First-principles data

According to r2SCAN meta-GGA, GaPtRhMn (Pmmm, orthorhombic) has a field gradient Vzz (Pt) of 16.0 ×10²¹ V/m² and a field gradient's asymmetry (Pt) of 0.89.